PBEsol (partly with r²SCAN force constants) + T-matrix and Boltzmann transport gives Ba_C in diamond (C) (uncharged defects, concentration 1×10^20 cm^-3) (remark: the same calculation in r2SCAN missed its lab check; from a small supercell, whose images affect the defect strongly) a phonon thermal conductivity at 200 K of 519 W/(m·K), a phonon thermal conductivity at 400 K of 344 W/(m·K) and a phonon thermal conductivity at 600 K of 315 W/(m·K).
transition-state theory on optB88-vdW//r²SCAN+rVV10 gives the reaction BuPO3H2 → O2P(OH)Bu* + H* (by O-H scission; BuPO3H2 = butylphosphonic acid) on Co (0001), bare (surface cell area 1.47 nm², p = 10 Pa) (remark: r2SCAN+rVV10 missed its lab check on sticking probabilities; assumes that the H is carried off) a log10(net TOF / s⁻¹) at 150 °C, without competing reactions of 4.3, a log10(net TOF / s⁻¹) at 250 °C, without competing reactions of 4.3, a log10(net TOF / s⁻¹) at 350 °C, without competing reactions of 4.3 and a log10(net TOF / s⁻¹) at 450 °C, without competing reactions of 4.2.
LAK on r²SCAN geometries predicts that an O atom (bonded to 1 In, 1 Ga and 2 Zn; 3.35 Å from the defect) at interstitial H (charge -1; as H on metal; nearest metals Zn at 1.7 Å, Ga at 1.8 Å, Zn at 2.7 Å, Ga at 2.9 Å and Zn at 3.0 Å) in glassy InGaZnO4 (remark: such values missed their lab check; a learned potential made the glass; usually not the lowest form at this charge) has a nuclear quadrupole coupling constant C_Q of ¹⁷O of 1.09 MHz.
LDA on r²SCAN+rVV10 geometries gives La in place of Al at the 180° domain wall on (21-30) in wurtzite AlN (an IDB* with a kink every 2½ cells, whose step moves those kinks, charge 0, one defect per 82 Å² of wall) (remark: not checked against measurements) an activation energy of the single wall step that crosses the defect, taken in the easier direction of 0.684 eV, a domain-wall step barrier through the defect, harder direction of 0.751 eV, an overall DW propagation barrier across the defect site (easier direction) of 1.149 eV, an overall migration barrier of the domain wall past the defect in the harder direction of 1.178 eV and a pristine-wall migration barrier for the same area of wall of 0.976 eV.
r²SCAN-D4//ωB97X-D3(BJ) predicts that the gas-phase dissociative electron attachment e⁻ + ZnCl(StBu) → ZnCl⁻ + StBu (remark: not checked against measurements) has a thermochemical onset at 0 K of 1.29 eV.
ωB97M-V//ωB97X-D3(BJ) predicts that gaseous SiH2(iPr) (name: dihydrido(isopropyl)silicon) has an E(cation, optimized) − E(cation, neutral geometry) of -1.07 eV and a change in anion energy upon geometry optimization from the neutral structure of -0.50 eV.
HSE06-D3(BJ)//r²SCAN+rVV10 with a ωB97M-V cluster correction predicts that the etch step (*Si)GeBr3 + Br(g) → *Si• + GeBr4(g) (Br• breaking the last Ge-Si back bond, from the Ge side) on Si(111) with a full layer of H, one on each top Si atom (in-plane supercell area: 1.15 nm2) (remark: r2SCAN+rVV10 missed its lab check on barriers; a barrierless path may exist; semilocal DFT tends to lower or remove radicals' barriers; the saddle covers only a later part of the step; the saddle covers only part of the step) has an ETS − E_products(ads) of 0.95 eV.
optB88-vdW on rev-vdW-DF2 geometries predicts that an ordered monolayer of the phosphonic acid C12H27O3P (R-PO(OH)2 → RPO3* + H2, R = dodecyl) on bare (110)-oriented tungsten surface (grafting density 3.54 molecules/nm², 1 per simulation cell) (remark: not checked against measurements) has an energy change per molecule on reaction of the gas with the uncoated surface (negative if energy is released) of -4.76 eV.
rev-vdW-DF2//r²SCAN+rVV10 gives iodoethane adsorbed on non-crystalline Al2O3 with 7.2 surface OH groups per square nanometer (1.11 nm² periodic slab model) (remark: not checked against measurements; one patch of a glass that a learned potential made; the slab has a lower form) an adsorption energy for molecular (undissociated) adsorption, negative if favourable of -0.60 eV.
r2SCAN gives Ti_i in B-O5Ta2 in #15 (remark: this charge state isn't settled) a shortest Ti–O bond length, q = +2 of 1.97 Å, a shortest Ti–O bond length, q = +1 of 1.98 Å and a shortest Ti–O bond length, q = 0 of 2.00 Å.
LDA on r²SCAN geometries gives the (111) nanotwin three interplanar spacings thick in Ge in #227 (both interfaces combined) (remark: not checked against measurements) a planar fault energy of 64.2 mJ/m².
PBEsol predicts that the Σ9 (114)[1-10] symmetric tilt grain boundary in bcc Mo (loaded normal to the GB at 0 K, lateral dimensions fixed, 36-site bicrystal, minimum width 4.5 Å, GB spacing 14 Å, 450 eV cutoff, strain relative to the clean bicrystal length, tension positive) (remark: not fully relaxed) has a σn at ε = 14.25% of 20.3 GPa and a σn at ε = 15% of 14.4 GPa.